At the level of a mean-field microkinetic model on optB88-vdW//rev-vdW-DF2 (worse than guessing on published processes), thermal ALD of MoSi2 on Si-terminated hexagonal MoSi2(10-11) from Mo((CH3)3CN)2(N(CH3)2)2, then Si2Cl6, then H2 (doses: 10 Pa for 2 s then 100 Pa for 10 s then 100 Pa for 10 s, with 5 s purges) (remark: this model missed its lab check; growth from the precursor alone may be false; the model has no sink for the precursor's carbon, so any that stays limits growth; some by-products' volatility is assumed; saturation is unsure, as dense layers rebuild the surface; no growth of MoSi2, with solid Si3N4 favoured; that may be false, as this functional puts deposition too far uphill; not yet steady) shows a net Mo growth per cycle (300 °C) of 0.011 atoms/nm² and a net Si growth per cycle (300 °C) of 0.073 atoms/nm².
According to a mean-field microkinetic model on RPBE//rev-vdW-DF2 (worse than guessing on published processes), thermal ALD of Mo on Mo(111) from Mo(CH2CHCH2)Cp(CO)2, then O2, then H2 (doses: 10 Pa for 2 s then 100 Pa for 10 s then 100 Pa for 10 s, with 5 s purges) (remark: this model missed its lab check; the precursor already loosens a ligand as it lands; the model has no sink for the precursor's carbon, so any that stays limits growth; saturation is unsure, as dense layers rebuild the surface; etching; that may be false, as this functional puts deposition too far uphill; etching may be this functional's error) has a net Mo growth per cycle (400 °C) of -1.6 atoms/nm².